First-principles data

We ran PBEsol on HSE06 geometries on the complex formed by a vacant As site and a H interstitial in zinc-blende gallium(III) arsenide (charge -1, spin 1/2, about C1 symmetry, nucleus: As with 4 Ga at 2.44 to 2.48 Å, 2.48 Å from the atom with the most spin) (remark: this charge is never the stable one) and found that its quadrupole coupling eQVzz/h of ⁷⁵As is 23.0 MHz and its net spin on the atom (in its Voronoi cell) is 0.053 electrons.